DFT results

PBEsol run on ScVO₄ [P2/c], under uniaxial strain of -2.4% in the [010] direction finished: energy difference ΔE with respect to the unstrained lattice = 2.496 meV atom⁻¹, uniaxial stress (+ tensile, − compressive) = -3.428 GPa
MACE-MPA-0 (machine-learned potential) run on YSc2InN4 [P4/mmm], +2% biaxial strain in the (001) plane finished: energy difference ΔE with respect to the unstrained lattice = 11.22 meV atom⁻¹, mean in-plane stress σ∥ (positive = tensile) = 6.704 GPa